Formula  Symmetry  Method  Remark  Result
Ca3Al2Te6  R3  PBEsol  doubtful  ε(0) 12.3
Sr<sub>2</sub>CoCu  R3m, No. 160  MACE-MPA-0 (machine-learned potential)  -  lowest zone-center optical phonon frequency (negative if imaginary) 72.92 cm-1
TaCo<sub>3</sub>  I4/mmm, No. 139  EAM (force field)  without LO-TO splitting  maximum zone-center phonon frequency (no LO-TO splitting) 281 cm-1
rubidium tellurite  P321, No. 150  PBEsol  -  lowest zone-center optical phonon frequency (negative if imaginary) 57.30 cm-1